DFT results

trigonal Cs3ClBr2 (P-3m1) was studied in PBEsol (remark: doubtful), where its hole effective mass (harmonic mean over directions) equals 1.907 mₑ.
BiSbSSeTe (Pm) was studied in r2SCAN+D3(BJ), where its hole effective mass (harmonic mean over directions) equals 0.195 mₑ and its formation energy referenced to the P21/m phases of Sb2SSeTe and Bi2SSeTe equals 1.746 meV per atom.